Simulation summary

| formula | space group | functional | remark | transverse wave speed c$_{T}$ in a polycrystalline solid [km s⁻¹] | θ$_{D}$ from the mean sound velocity [K] |
|---|---|---|---|---|---|
| V$_{4}$Co$_{4}$SnSi$_{3}$ | P-43m | PET-OMat-S (machine-learned potential) | - | 3.678 | 506.7 |
| Sr$_{3}$Zn$_{6}$SbAs$_{5}$ | P31m | PET-OMAD-S (machine-learned potential) | - | 2.336 | 273.8 |
| HfZr2Si3N8 | P1 | PET-OMat-S (machine-learned potential) | - | 3.667 | 532.4 |
| CsKAg4Cl4IBr | Pm | PET-OMat-S+D3(BJ) (machine-learned potential) | doubtful: it relaxed to a cell whose proportions differ from the given one's by over 8% | 1.053 | 114.1 |
| In$_{6}$AsSb$_{5}$ | Cm | PET-OMat-S (machine-learned potential) | - | 1.843 | 186.8 |
| Al3GaAs4 | P-43m | GGA-PBEsol | - | 3.131 | 364.7 |
| orthorhombic ordered Ba$_{0.5}$Sr$_{0.5}$HfO$_{3}$ | Cmmm, #65 | GGA-PBE | - | 3.497 | 473.2 |
| GeCSi10 | Cm | GFN1-xTB (tight binding) | - | 3.223 | 396.2 |
| TiSiO$_{4}$ | Cmmm | GGA-PBEsol | - | 5.934 | 939.6 |
| Cd$_{4}$S$_{2}$SeTe | Cm | GGA-PBEsol | - | 1.675 | 185.4 |
| Mn$_{2}$FeCo$_{3}$P$_{3}$ | Amm2 | PET-OMat-S (machine-learned potential) | - | 3.472 | 516.7 |
| HfMn$_{3}$Fe$_{3}$Si$_{4}$Ge$_{2}$ | P1 | PET-OMat-S (machine-learned potential) | not the ground state | 3.627 | 509.6 |
| Pd5PtGe3 | Amm2 | PET-OMat-S (machine-learned potential) | - | 1.800 | 242.6 |
| B12AsP | R3m | GGA-PBEsol | - | 7.587 | 1196 |
| Cs$_{4}$Ag$_{3}$AuO$_{4}$ | Fmm2 | r2SCAN+rVV10 | - | 1.310 | 147.4 |
| Pd$_{2}$CoCuIn$_{8}$ | P422 | revPBE | - | 1.645 | 198.8 |
| HfSnSiGeO8 | Cmm2 | MACE-MPA-0 (machine-learned potential) | - | 4.121 | 621.0 |
| In$_{3}$Ga$_{2}$P$_{4}$As | R3m | GGA-PBE | - | 2.774 | 314.9 |
| BPS$_{2}$O$_{2}$ | C2 | GGA-PBEsol | - | 4.101 | 545.4 |
| Cs3KCl4 | Pm-3m | PET-MAD-S 1.6 (machine-learned potential) | - | 1.574 | 152.2 |
| Na$_{4}$Mg$_{2}$Se$_{3}$S | Fmm2 | GGA-PBEsol | - | 2.065 | 229.4 |
| Li$_{8}$SiGeO$_{8}$ | Amm2 | MACE-MPA-0 (machine-learned potential) | - | 4.414 | 682.0 |
| InGaScAlO$_{6}$ | Cm | SevenNet-0 (machine-learned potential) | - | 3.498 | 506.2 |
| Nb$_{6}$BiSb | Pm-3 | r²SCAN | - | 2.829 | 354.0 |